Computed values

A nitrogen-on-oxygen substitution paired with interstitial hydrogen in monoclinic hafnium oxide (P2_1/c) (at the O site with 3 Hf neighbors (average distance 2.08 Å), spin moment 1 μB in the +3 charge state and 0 μB in the +2 charge state, with the +2 charge state in a metastable structure) was studied in DFT (r2SCAN) (remark: one charge is never the lowest (negative U); it has rearranged away from the named sites; the pair isn't bound at some charges; this method missed its lab check), where its transition level above valence band (+3/+2) equals 1.15 eV and its transition level below conduction band (+3/+2) equals 3.44 eV.
Within HISS, an osmium-on-silicon substitution in beta-silicon nitride (P6_3/m) (M_tot = 1 μ_B at q = +1, M_tot = 0 μ_B at q = 0) (remark: this method missed its lab check) is found to have a transition level above valence band (+1/0) of 1.84 eV and a transition level below conduction band (+1/0) of 4.78 eV.
substrate-free 1L 2H-WSe2 with one Si adatom was studied in r2SCAN+rVV10 (remark: the carrier is lower when delocalised; such values missed their lab check), where its transition level above valence band (0/-1) equals 2.05 eV, its transition level below conduction band (0/-1) equals -0.34 eV and its transition level relative to the vacuum level (0/-1) equals -3.30 eV.
an adatom of Sn on free-standing monolayer SnS (puckered) was studied in rev-vdW-DF2 (remark: an unsure charge correction; such values missed their lab check), where its transition level above valence band (-1/-2) equals 1.61 eV, its transition level below conduction band (-1/-2) equals -0.11 eV and its transition level relative to the vacuum level (-1/-2) equals -3.18 eV.